{"formula": "Hg3NF3", "sg": "Pm-3m", "xc": "PBEsol", "remark": "without LO-TO splitting", "maximum zone-center phonon frequency (no LO-TO splitting) [1/cm]": 314}
{"formula": "SrSnSi2", "sg": "P4/mmm", "case": "at 0.5 GPa", "xc": "PBE+SOC", "remark": "doubtful", "average Fermi velocity [10⁵ m/s]": 6.045}
{"formula": "ordered Sn1.5Si0.5Pb3", "sg": "R3m", "xc": "PBEsol", "DOS near EF (about ±0.2 eV) [states/eV per atom]": 0.243}
{"formula": "FeGa4", "sg": "Im-3m", "xc": "PBE+rVV10L", "remark": "doubtful", "heat of formation [eV atom⁻¹]": -0.13}
{"formula": "cubic SrTiO3", "sg": "Pm-3m", "case": "(001) plane strained biaxially by +4.5%", "xc": "rigid-ion Morse (force field)", "ΔE vs. the undeformed cell [meV/atom]": 34.15, "half-trace of the in-plane stress tensor (compression negative) [GPa]": 9.382}
{"formula": "ordered As2Se1.5S1.5", "case": "2D sheet, uniaxial strain εxx = +1%, x ∥ shortest lattice vector", "xc": "PBE0@PBE", "theoretical minimum direct band gap [eV]": 3.484}
{"formula": "SiO2", "sg": "Pna21", "case": "+3.6% strain along the [010] axis, no transverse cell relaxation", "xc": "Vashishta (force field)", "ΔE vs. the undeformed cell [meV/atom]": 2.206, "uniaxial stress σ (positive in tension) [GPa]": 1.360}
{"formula": "cubic CsSnCl3", "xc": "PBE", "hole effective mass mh* harmonically averaged over directions [m0]": 0.066}
{"formula": "NbWMoS6", "case": "2D sheet", "xc": "PBEsol", "remark": "doubtful: it includes the strain energy of another functional's geometry", "heat of formation [eV atom⁻¹]": -0.99}
{"formula": "ZrMoN2", "sg": "R-3m", "xc": "PET-OMat-S (machine-learned potential)", "bulk modulus K [GPa]": 288}
{"formula": "TiW4", "sg": "Fmmm", "xc": "PBE", "volume [Å3/atom]": 16.3}
{"formula": "BeZnS2", "sg": "R3m", "xc": "PBE+U", "volume [Å3/atom]": 17.4}